Task: estimate the r2SCAN result for the Pt_Ni-H_i pair in orthorhombic NiSi (space group Pnma, No. 62) (MnP type structure, 96-site supercell, 3.38 Å apart, sharing 1 host neighbour, H beside 3 Ni and 2 Si) (remark: not checked against measurements).
Answer: pair binding energy (positive when binding is favorable) 0.026 eV

Task: estimate the r2SCAN+rVV10 result for a lone H atom on free-standing graphene with a 90°-rotated C-C bond (Stone-Wales defect) (remark: barely checked against measurements).
Answer: Eb (most stable site, vs. free atom, positive when bound) 1.86 eV, deepest-site energy referenced to half the gas-phase H2 energy, negative if favorable 0.47 eV and deepest-site energy with respect to the adsorbed atom on the undefected layer -1.01 eV

Task: estimate the RPBE on rescaled r2SCAN geometries result for interstitial N paired with interstitial O in hexagonal Ru (space group P63/mmc, No. 194) (96-site supercell) (remark: not checked against measurements).
Answer: E_bind for the most energetically favourable geometry found (positive if bound) 0.020 eV

Q: What does RPBE on rescaled r2SCAN geometries give for the interstitial-substitutional B-F pair, with F replacing Mo and displaced from the ideal lattice site, in cubic Mo (space group Im-3m, No. 229) (108-site supercell, 2.26 Å apart, sharing no host neighbours, B beside 5 Mo, F beside 5 Mo) (remark: not checked against measurements; may include binding to the vacancy beside F; the interaction reaches far, so further shells and periodic images may matter)?
A: The pair binding energy (positive when binding is favorable) is 1.709 eV.